First-principles data

Pt3S2 (No. 155)
functional: DFT (r2SCAN)
remark: without LO-TO splitting
highest zone-center phonon: 290 cm-1

LaRhPb3 (I4mm)
functional: hybrid DFT (HSE06)
remark: without LO-TO splitting
highest zone-center phonon: 197 cm-1

BeHg3S4 (I-42m), -0.5% biaxial strain in the (001) plane
functional: DFT (r2SCAN)
remark: without LO-TO splitting
highest zone-center phonon: 494 cm-1

BAl4As4Sb (No. 119), +1.5% shear deformation between [100] and [001]
functional: DFT (PBEsol)
remark: without LO-TO splitting
highest zone-center phonon: 552 cm-1